First-principles data

| Compound | Symmetry | Case | Functional | Remark | Result |
|---|---|---|---|---|---|
| gas-phase dissociative ionization e⁻ + SiF3(dmae) → SiF2(dmae)⁺ + F + 2 e⁻ | - | dmae: 2-dimethylaminoethoxo | B2GP-PLYP-D3(BJ)//ωB97X-D3(BJ) | not checked against measurements | thermodynamic threshold energy at 0 K 11.51 eV |
| slab model of the tetragonal HfO$_2$ (101) surface (P42/nmc, free-standing, 2 cation layers) | - | top and bottom surfaces each with 4 H$_2$O added per 45 Å², Miller indices of the 3.6 × 3.6 × 5.2 Å cell | r2SCAN+rVV10 | not checked against measurements; it may have no barrier to the lower form; only metastable | average bond length d$_{avg}$ in cation layer 1 from the surface (mean of both sides of the slab) 2.109 Å |
| layered hexagonal AlN alloyed with B (16.7% of the cation sublattice), flat layers imposed | - | in-plane lattice fixed to that of wurtzite (0001) at 0% biaxial strain, one Al$_{40}$B$_8$N$_{48}$ special quasirandom structure | GGA-PBEsol | the same calculation in HSE06 missed its lab check | calculated VBM–CBM gap (counting any defect levels) 3.08 eV |
| pair of neutral Ne and Cu atoms in vacuum | - | collision: head-on, energy: CM frame, electronic state: lowest found | scalar-relativistic CCSD(T) | not checked against measurements | distance of closest approach at 1 eV 1.840 Å; distance of closest approach at 3 eV 1.548 Å; distance of closest approach at 10 eV 1.294 Å; distance of closest approach at 30 eV 1.074 Å; distance of closest approach at 100 eV 0.835 Å; distance of closest approach at 300 eV 0.610 Å |
| amorphous indium gallium oxide (In:Ga = 3:1 in atomic ratio) with interstitial oxygen | - | site relaxing to a peroxide at q = 0, d(O–In) = 2.09, 2.23 Å on the first O and 2.20, 2.22 Å on the second, E$_F$ = E$_{CBM}$, μ_O = ½E(O$_2$) | HSE | a learned potential made the glass; not checked against measurements, and a related check on crystals missed; one site in one model | charged-state formation energy (q = 0) 0.98 eV; charged-state formation energy (q = -2) 0.00 eV |
| acetylacetone (enol) adsorbed on amorphous Si2N2O with 1.7 NH2, 3.4 OH and 3.4 NH per nm² | - | adsorbed without dissociation, 0.85/nm² | r2SCAN+rVV10 | one small patch, and a learned potential made the glass; the surface is metastable, as it has a lower form | substrate deformation energy E$_{def}$,sub 0.13 eV; molecular deformation energy on adsorption 0.02 eV; adsorbate-surface interaction energy relative to the deformed fragments -0.95 eV; nonlocal dispersion component of E$_{ads}$ -0.35 eV |
| an extra Mo atom in amorphous SiOCN with 11% H | - | charge +1, mean over cells | r²SCAN | the glass is a bond-switching model | Bader charge of Mo at the start of migration 1.15 e; net spin moment at the start of migration 3.7 μ_B; nearest-neighbour distance of Mo in the initial state of migration 2.06 Å; strain energy of the glass in the initial state of migration 2.99 eV |
| electron-attachment-induced fragmentation of vapor-phase BrNO into NO⁻ and neutral Br | - | - | PBE0-D3(BJ)//ωB97X-D3(BJ) | not checked against measurements | thermodynamic threshold energy at 0 K 1.04 eV |
| Ta(C$_2$H$_5$)F$_4$···Al(C$_2$H$_5$)$_2$F product complex formed by gas-phase ligand exchange between TaF$_5$ and Al(C$_2$H$_5$)$_3$ | - | spin singlet | PBE0-D3(BJ)//ωB97X-D3(BJ) | not checked against measurements | ΔH_298 with respect to the isolated reactants -164.7 kJ mol⁻¹ |
| the gas-phase ion-pair formation e⁻ + HfClBr3 → HfClBr2⁺ + Br⁻ + e⁻ | - | - | B2GP-PLYP-D3(BJ)//ωB97X-D3(BJ) | not checked against measurements | thermodynamic threshold energy at 0 K 8.97 eV |
| bare Ru(0001) versus amorphous Al2O3 with 7.2 OH per nm² | - | initial uptake of (ethylcyclopentadienyl)(pyrrolyl)ruthenium with no inhibitor, precursor at 10 Pa | transition-state theory on r2SCAN+rVV10 (no better than guessing on published processes) | this method missed its lab check on sticking probabilities; first steps on ideal surfaces, not a film's selectivity; one patch of a glass that a learned potential made; the slab has a lower form; this approach missed its lab check on selectivity; uptake on Al2O3 is rough; uptake on Ru(0001) may be too high | log10[uptake rate on Ru(0001) / uptake rate on Al$_2$O$_3$] at 150 °C 0.0 |
| ScH(OH) + H⁺ + 2e⁻ channel in the electron ionization of gas-phase ScH$_2$(OH) | - | - | CCSD(T)//ωB97X-D3(BJ) | not checked against measurements | thermodynamic threshold energy at 0 K 16.78 eV |
| amorphous SiO2 with 4.1 OH per nm² | - | bis(ethylcyclopentadienyl)ruthenium adsorbed on a full inhibitor layer of methanesulfonic acid (bound by MeSO3H + OH* → CH3SO3* + H2O; 3.4 per nm²), 1.45 nm² cell, gas at 10 Pa | transition-state theory on HSE06-D3(BJ)//r2SCAN+rVV10 | not checked against measurements; one patch of a glass that a learned potential made; the slab has a lower form; with estimated vibrations | log10 of the fractional coverage of physisorbed or chemisorbed intact molecules in equilibrium with the gas at 250 °C, not counting reactions -7.1 |
| clean ruthenium (0001) surface | - | ordered monolayer of the amine C4H11N (R-NH2 → RNH2*, R = butyl), areal density 3.97 nm⁻², 1-molecule supercell | rev-vdW-DF2 | not checked against measurements | ΔE$_{rxn}$ per molecule (vs uncoated surface + gas, negative if favourable) -1.35 eV; energy change per unit area on reaction of the gas with the uncoated surface (negative if energy is released) -5.4 eV/nm²; work function of the surface without the monolayer 5.36 eV |
| gas-phase reaction BiH2(NEtMe) → BiH2(NHMe) + C2H4 | - | - | transition-state theory on CCSD(T)//PBE0-D3(BJ) | not checked against measurements | log10[k∞(200 °C)/s⁻¹] -14.3; log10[k∞(300 °C)/s⁻¹] -9.4; log10[k∞(400 °C)/s⁻¹] -6.0 |
| gas-phase dissociative electron attachment e⁻ + ZnEt(SMe) → Zn(SMe) + C2H5⁻ | - | - | PBE0-D3(BJ)//ωB97X-D3(BJ) | not checked against measurements | thermodynamic threshold energy at 0 K 3.08 eV |
| wurtzite GaN with Mg on 12.5% of the cation sites and compensating vacancies on 4.17% of the N sites | - | stress-free, one quasi-random Ga42Mg6N46 cell | r2SCAN+rVV10 | - | ECN(Ga) 3.9; mean Ga bond length 1.943 Å; ECN(Mg) 3.2; mean Mg bond length 1.996 Å; ECN(N) 4.0; mean N bond length 1.948 Å |
| oxygen vacancy in amorphous In–Zn–O (In:Zn = 1:5) | - | realization no. 3 of the 150-atom cell | r2SCAN + transition-state theory | a learned potential made the glass; not checked against measurements; corrected for the glass's own relaxation; a lower path may be missing | log10(D [cm²/s]) (q = +2, T = 100 °C) -16.2; log10(D [cm²/s]) (q = +2, T = 200 °C) -13.1; log10(D [cm²/s]) (q = +2, T = 300 °C) -11.1; log10(D [cm²/s]) (q = +2, T = 400 °C) -9.7 |
| gas-phase reaction SiHMe(OEt)2 → SiH2Me(OEt) + MeCHO | - | - | ωB97M-V//PBE0-D3(BJ) in PySCF | not checked against measurements | ΔH^‡(298 K), single step 277.4 kJ mol⁻¹ |
| a-InGaZnO (In:Ga:Zn = 2:1:1) | - | mean spectrum of 32 random O atoms, without defects, with a broadening of 1 eV, energy calibration based on the measured peak position of ZnO | r2SCAN with a full core hole | such values missed their lab check; a learned potential made the glass | oxygen K-edge photoabsorption onset (defined by σ reaching 0.25 Mb) 531.66 eV; centre of gravity of the oxygen K-edge X-ray absorption spectrum over 528–548 eV 538.42 eV; energy position of peak 1 of 2 in the O K-edge X-ray absorption near-edge structure 533.6 eV; position of the 2nd of 2 oxygen K-edge absorption peaks 537.8 eV |
| θ-CuAl2 | I4/mcm | Sn on Cu's site | GGA-PBEsol | not checked against measurements | lowest eigenvalue of the elastic dipole tensor (positive for lattice expansion) 11.3 eV; second-largest principal component of the elastic dipole tensor (positive if the defect expands the lattice) 11.3 eV; elastic dipole tensor, max. principal value (> 0 for expansion) 16.6 eV |
| (0001) face of beta-Si$_3$N$_4$ carrying 6.0 NH$_2$ sites and 6.0 NH sites per nm² | - | band of the wag of NH2 bonded to Hf and Si (mixed with the twist of NH2 bonded to Hf and Si; the higher in wavenumber of 2 such; one mode per cell) at the reacting site after the step N-HfCl3* + NH3 → N-HfCl2(NH2)* + HCl (earlier: HfCl4 binds at N-H and loses Cl as HCl), lateral cell size 1.5 nm² | rev-vdW-DF2 | such values missed their lab check in r2SCAN+rVV10; the product may have lower forms | harmonic vibrational wavenumber ν̃ 996 cm⁻¹ |
| antipolar orthorhombic (Pbca) ZrO2 with Mo on 12.5% of the cation sites and compensating vacancies on 6.25% of the cation sites | - | stress-free, one quasi-random Zr26Mo4O64 cell | r²SCAN | not checked against measurements | relative energy (polar Pca2_1 phase = 0) 30.5 meV per formula unit |
| cyclo[C(CH$_2$CH$_3$)CH$_2$CH$_2$CH$_2$CH$_2$]* → cyclo[C(CH$_2$CH$_3$)CH$_2$CH$_2$CH$_2$CH]* + H* on Ni(111) | - | - | optB88-vdW//rev-vdW-DF2 | the same calculation in rev-vdW-DF2 missed its lab check | forward activation barrier from the adsorbed reactant 0.40 eV |